Computed values

Crystal	Symmetry	System	Method	Remark	Result	measured
monoclinic HfN₅Ti₄	C2/m	neutral nitrogen vacancy (V(N)) (next to 2 Hf and 4 Ti), vs. pure elements, 30 atoms/cell	PET-OMat-S (machine-learned potential)	-	formation energy 3.08 eV	-
wurtzite BeTe	P6₃mc	neutral beryllium vacancy (V(Be)), 48-site supercell	GGA-PBEsol	-	computed widest gap near the Fermi level 1.973 eV; computed gap between filled and empty levels 0.000 eV	undoped BeTe (zinc blende, F-43m): band gap 2.8 eV (300 K, indirect, optical reflection)
tetragonal NbO₅P	P4/nmm	-	GGA-PBE	-	bulk modulus 79 GPa	-
tetragonal C₃Ge	P-4m2	-	GGA-PBEsol	doubtful: the cell and its end members may not have kept one structure	energy of mixing from C and Ge in the Fd-3m structure 860.6 meV/atom	-